HgTl [Pm-3m] by r2SCAN => elastic constant (C11) 32.0 GPa, elastic constant (C12) 30.6 GPa, elastic constant (C44) 1.7 GPa